| Compound | Symmetry | Method | Result |
|---|---|---|---|
| La₃Pd₂Pt₂Ge₄ (lanthanum palladium platinum germanide) | Immm, no. 71 | r²SCAN | imaginary part of the interband dielectric function at 0.5 eV 64; imaginary part of the interband dielectric function at 0.75 eV 36; imaginary part of the interband dielectric function at 1 eV 26; imaginary part of the interband dielectric function at 1.25 eV 21; imaginary part of the interband dielectric function at 1.5 eV 14; imaginary part of the interband dielectric function at 2 eV 9.2 |
| Pd₄Zn₃Si (palladium zinc silicide) | I4/mmm, no. 139 | r²SCAN | imaginary part of the interband dielectric function at 3 eV 7.8; imaginary part of the interband dielectric function at 5 eV 6.7 |
| Cu₃S₂ (copper sulfide) | Cm, no. 8 | r²SCAN | imaginary part of the interband dielectric function at 0.5 eV 26; imaginary part of the interband dielectric function at 0.75 eV 14; imaginary part of the interband dielectric function at 1 eV 6.2; imaginary part of the interband dielectric function at 1.25 eV 2.5; imaginary part of the interband dielectric function at 1.5 eV 1.1; imaginary part of the interband dielectric function at 2 eV 1.1 |
| V-Rh-Pt compound VRh₄Pt₂ | C2/m, no. 12 | r²SCAN | imaginary part of the interband dielectric function at 0.5 eV 222; imaginary part of the interband dielectric function at 0.75 eV 154; imaginary part of the interband dielectric function at 1 eV 106; imaginary part of the interband dielectric function at 1.25 eV 78; imaginary part of the interband dielectric function at 1.5 eV 69; imaginary part of the interband dielectric function at 2 eV 38 |
| CaAuGa | Imm2 | r²SCAN | imaginary part of the interband dielectric function at 0.5 eV 36; imaginary part of the interband dielectric function at 0.75 eV 19; imaginary part of the interband dielectric function at 1 eV 20; imaginary part of the interband dielectric function at 1.25 eV 32; imaginary part of the interband dielectric function at 1.5 eV 27; imaginary part of the interband dielectric function at 2 eV 19 |
| Ti4NbNi5Sn5 | R3m | r²SCAN | imaginary part of the interband dielectric function at 3 eV 16; imaginary part of the interband dielectric function at 5 eV 8.5 |
| CaRhGe (calcium rhodium germanide) | P2₁/c, no. 14 | r²SCAN | imaginary part of the interband dielectric function at 3 eV 11; imaginary part of the interband dielectric function at 5 eV 5.1 |
| TiTaB₄ (titanium tantalum boride) | Immm, no. 71 | r²SCAN | imaginary part of the interband dielectric function at 0.5 eV 29; imaginary part of the interband dielectric function at 0.75 eV 30; imaginary part of the interband dielectric function at 1 eV 25; imaginary part of the interband dielectric function at 1.25 eV 20; imaginary part of the interband dielectric function at 1.5 eV 18; imaginary part of the interband dielectric function at 2 eV 16 |
| Cu-Au compound Cu₂Au | Pnma, no. 62 | r²SCAN | imaginary part of the interband dielectric function at 3 eV 7.5; imaginary part of the interband dielectric function at 5 eV 5.0 |
| Mg-Hf-Pt compound Mg₅HfPt₆ | Cmmm, no. 65 | r²SCAN | imaginary part of the interband dielectric function at 3 eV 11; imaginary part of the interband dielectric function at 5 eV 6.5 |
| Sc₆Ge₂As₃Te | C2/m, no. 12 | r²SCAN | imaginary part of the interband dielectric function at 0.5 eV 29; imaginary part of the interband dielectric function at 0.75 eV 22; imaginary part of the interband dielectric function at 1 eV 15; imaginary part of the interband dielectric function at 1.25 eV 13; imaginary part of the interband dielectric function at 1.5 eV 12; imaginary part of the interband dielectric function at 2 eV 12 |
| Ti-Ta-Cr-Rh compound TiTaCrRh | P4mm, no. 99 | r²SCAN | imaginary part of the interband dielectric function at 0.5 eV 85; imaginary part of the interband dielectric function at 0.75 eV 74; imaginary part of the interband dielectric function at 1 eV 54; imaginary part of the interband dielectric function at 1.25 eV 41; imaginary part of the interband dielectric function at 1.5 eV 35; imaginary part of the interband dielectric function at 2 eV 33 |